Simulation summary

DFT-r2SCAN predicts that substitutional Al on Cu sites at the (112)[11̄0] symmetric tilt grain boundary of θ-phase CuAl₂ (0.83 nm² per antisite atom) (remark: not checked against measurements; the fracture surfaces are metastable) has a Rice-Wang embrittlement energy per antisite atom, negative if embrittling, antisite atom left where cleavage leaves it of -0.27 eV, a change in the work of separation per area (antisite atom left where the cleavage finds it) of -0.05 J/m² and a free-surface segregation energy from a substitutional site in bulk CuAl2 (negative if bound) (antisite atom left where the cleavage finds it) of -0.47 eV.